DFT results

compound; space group; system; experimental value; method; remark; static dielectric constant
Ca2PbSe4Sr; No. 10; -; -; PBEsol; -; 18.2
BaO4Pb3; No. 107; -; -; PBEsol; -; 17.5
ZnSe; P3m1; -; ZnSe (F-43m): static permittivity = 9.1 (clamped); PBEsol; doubtful; 10.2
Al4As4GaInP2; No. 8; (100) plane strained biaxially by +2%; -; r²SCAN; -; 11.4
KO2Y; No. 194; -; -; r2SCAN+D3(BJ)-ATM; -; 12.5
CdO10Ti4Zn; No. 38; -; -; r²SCAN; -; 11.6
AlGaSe3; No. 9; using the GaAlS3 cell parameters; -; PBEsol; -; 12.1
Ag2AlGaS3Te; No. 1; -; -; r²SCAN; -; 9.2
AlCuSTe; No. 24; -; -; PBEsol; doubtful; 10.9
BaSe2S; P-421m; -; -; PBEsol; doubtful; 14.4
O6Sc3Y; No. 148; -; -; PBEsol; -; 17.7
K2CaZnSTe2; Cm; -; -; PBEsol; -; 9.1
Ag2BaS2SeSr; No. 8; under 1 GPa; -; r²SCAN; -; 11.9
beta-Ag2CdI4; No. 121; (100) plane strained biaxially by +1.2%; -; r²SCAN; -; 6.4
CuNaSe; No. 63; under 6 GPa; -; r²SCAN; -; 9.9
BaBi2S5Sr; No. 8; [100]–[010] shear strain: +1.2%; -; PBEsol; -; 38.0
Hf3TiO8; C2/m; -0.8% biaxial strain in the (001) plane; -; r²SCAN; -; 61.0
GeO6TiZn2; No. 146; -; -; r²SCAN; -; 28.4
Al2O5Si; No. 63; -; Al2O5Si (sillimanite, Pnma): static permittivity = 9.29; r²SCAN; -; 11.3
BiLiS2; No. 166; (0001) plane strained biaxially by -0.75%; -; PBEsol; -; 62.2
CuS2Sc; No. 122; [001]–[110] shear strain: +1.12%; -; r²SCAN; -; 10.3
Y2LuAlO6; R-3; -; -; PBEsol; -; 18.3
CsMgBeF5; P1; -; -; PBEsol; -; 5.7
GaPS3Se; No. 1; -; -; PBEsol; -; 9.4
ordered Zn0.5Cd0.5Te; No. 31; -; -; SOGGA11; -; 9.3
K3Sc3Te5Se; Cm; -; -; r²SCAN; -; 14.2
Al4As4GaP; No. 44; under 3 GPa; -; PBEsol; -; 11.6
Ba4GeS4Se4Si; No. 6; -0.75% [010] uniaxial strain; -; PBEsol; -; 12.1
BaSrSi8O18; P312; -; -; PBEsol; -; 9.4
Ag2AlGaS4; I-4; -; -; PBEsol; -; 9.2
O7Sb2Sc2Sr; No. 155; -; -; r²SCAN; -; 8.2
AsRbS2; No. 9; (010) plane strained biaxially by +1%; -; PBEsol; -; 8.0